Computed values

Q: What does PBEsol0 give for Al substituting for Si (Al$_{\mathrm{Si}}$) (6-fold site) in orthorhombic ordered Ge$_{1.5}$Si$_{1.5}$N$_4$ in Imm2 (1-in-6 replacement) (remark: doubtful)?
A: The net spin moment of the cell is 0.500 μB and the largest spin moment on one atom is 0.082 μB.

Task: estimate the PBEsol result for a (100)-oriented surface of tetragonal CoF$_2$ (cobaltous fluoride) in P4$_2$/mnm (film 6.9 angstroms in thickness).
Answer: work function 5.6 eV

Task: estimate the HSE06 result for As substituting for Te in a sheet of Sc4SSe3Te2 (1 in 4).
Answer: calculated widest gap near the Fermi level 0.591 eV

Task: estimate the PBEsol result for tetragonal LiBiAlTaO$_6$ in P4mm.
Answer: calculated band gap 1.7 eV

Q: What does SCAN give for the (010) surface of BaSbCl in Cc (5.3 Å film) (remark: doubtful: the cells may differ in a second way, such as a distortion that only some of them made, so their differences needn't come from the stated change)?
A: The work function is 3.6 eV.

Task: estimate the PBE result for an orthorhombic NbWMo$_2$(010) slab in Cmm2 (film 4.5 angstroms in thickness).
Answer: work function 4.5 eV

Q: What does LDA give for trigonal AuInTe$_2$ in P3m1 (remark: doubtful)?
A: The mean Fermi velocity is 3.154 10⁵ m/s.

Task: estimate the r2SCAN result for a trigonal ordered Hg$_{0.5}$Cd$_{0.5}$S$_{0.5}$Te$_{0.5}$(11$\bar{2}$0) slab in P3m1 (film 6.6 angstroms in thickness).
Answer: mean distance to the nearest neighbour 2.563 Å, distance between the film's outermost nuclei 5.030 Å and shortest distance between two atoms 2.466 Å

Task: estimate the PBEsol result for a monoclinic RbInBr$_4$(010) slab in P2$_1$/c (film 7.2 angstroms in thickness).
Answer: mean distance to the nearest neighbour 2.667 Å, distance between the film's outermost nuclei 6.726 Å and shortest distance between two atoms 2.521 Å

Task: estimate the r²SCAN+D3(BJ) result for an orthorhombic ordered Cd$_{0.5}$Hg$_{0.5}$S(100) slab in Pca2$_1$ (film 10.8 angstroms in thickness).
Answer: electron affinity 4.6 eV

Q: What does PBE give for the (001) surface of orthorhombic TiNiSi in Pnma (14.1 Å film)?
A: The mean distance to the nearest neighbour is 2.399 Å, the distance between the film's outermost nuclei is 12.79 Å and the shortest distance between two atoms is 2.273 Å.

Q: What does PBEsol give for a trigonal ordered In$_{0.25}$Ga$_{0.25}$Al$_{0.5}$P(11$\bar{2}$0) slab in P3m1 (film 9.8 angstroms in thickness)?
A: The surface energy is 0.7 J/m².

Q: What does revPBE give for an orthorhombic FeSnAs(100) slab in Pmn2$_1$ (film 4.5 angstroms in thickness) (remark: doubtful)?
A: The density of states within about 0.2 eV of the Fermi level is 1.256 states/eV per atom.

Task: estimate the PBEsol result for a neutral Cr vacancy (V$_{\mathrm{Cr}}$) in orthorhombic CrMoN$_2$ in Pmm2 (periodic cell with 32 atoms).
Answer: density of states within about 0.4 eV of the Fermi level 0.544 states/eV per atom, net spin moment of the cell 0.003 μB, largest spin moment on one atom 0.002 μB and spin polarisation near the Fermi level 0.50 %

Task: estimate the r2SCAN result for trigonal ordered MgSn$_{0.25}$Si$_{0.75}$N$_2$ in P3m1.
Answer: volume 12 Å³ per atom

Q: What does LDA give for a monoclinic ordered Hf$_{0.5}$Zr$_{0.5}$O$_2$(010) slab in Pc (film 15.1 angstroms in thickness)?
A: The ionization energy is 7.2 eV.

Task: estimate the PBE result for a neutral Ir vacancy (V$_{\mathrm{Ir}}$) in orthorhombic IrPt$_7$ in Cmmm (Pt-rich case, periodic cell with 32 atoms) (remark: doubtful: it includes the strain energy of another functional's geometry).
Answer: formation energy 0.6 eV

Task: estimate the r2SCAN result for a cubic TiFe(110) slab in Pm$\bar{3}$m (film 8.2 angstroms in thickness) (remark: doubtful).
Answer: work function 4.6 eV

Task: estimate the PBEsol result for trigonal ordered Sn$_{0.375}$Si$_{0.125}$Ge$_{0.5}$ in P3m1.
Answer: lattice constant a 4.196 Å, lattice constant c 13.95 Å, density 5.266 g/cm³, mean distance to the nearest neighbour 2.535 Å and mean distance from Ge to its 4 nearest neighbours 2.533 Å

Task: estimate the PET-MAD-S 1.6 (machine-learned potential) result for an orthorhombic BAlN$_2$(100) slab in Pmn2$_1$ (film 9.9 angstroms in thickness).
Answer: surface energy 0.9 J/m²

Q: What does PBEsol give for tetragonal ordered Mg$_{0.5}$Zn$_{0.5}$F$_2$ in I4$_1$md?
A: The formation energy is -2.9 eV per atom.

Task: estimate the PBE result for a two-dimensional crystal of orthorhombic BAs (boron monoarsenide) in Fmm2 (1-layer-thick film).
Answer: calculated smallest direct gap 0.774 eV
In experiments on bulk BAs (F-43m), the smallest direct gap is 4.12 eV (298 K, ellipsometry).

Q: What does PBEsol give for a two-dimensional crystal of SbI$_3$ (antimony(III) iodide)?
A: The highest zone-centre vibration of the computed cell is 181.4 cm⁻¹.

Task: estimate the MACE-MPA-0 (machine-learned potential) result for HfZrSe4 in I-4m2.
Answer: volume 27 Å³ per atom

Q: What does WC give for a trigonal Ta$_2$TiC$_3$(10$\bar{1}$0) slab in P$\bar{3}$m1 (film 10.8 angstroms in thickness) (remark: doubtful: it includes the strain energy of another functional's geometry)?
A: The surface energy is 4.2 J/m².

Task: estimate the PBEsol result for Bi3SbS3Te3 in Cm.
Answer: formation energy -0.2 eV per atom

Task: estimate the LDA result for a tetragonal RuIr(110) slab in P4/mmm (film 5.7 angstroms in thickness).
Answer: work function 5.5 eV

Task: estimate the HSE06@PBE result for a two-dimensional crystal of trigonal PbBrI in P3m1 (3 ML) (remark: doubtful).
Answer: ionization energy 6.6 eV

Q: What does PBEsol give for a (001)-oriented surface of monoclinic LuNbO$_4$ (lutetium orthoniobate) in P2$_1$ (film 5.3 angstroms in thickness)?
A: The electron affinity is 1.4 eV.

Task: estimate the revPBE result for MnP-type platinum monogermanide.
Answer: density of states within about 0.2 eV of the Fermi level 0.249 states/eV per atom

Q: What does RPBE give for Ga substituting for Ge in Sn3SiGe2C6 in Cm (1 in 6) (remark: doubtful: it includes the strain energy of another functional's geometry)?
A: The substitution energy is 0.5 eV.

Q: What does PBEsol give for tetragonal MgZn$_2$As$_2$P$_4$ in P$\bar{4}$2m (remark: doubtful: it includes the strain energy of another functional's geometry)?
A: The energy of mixing from Mg3As2P4 and Zn3As2P4 in the P-43m structure is 0.610 meV/atom.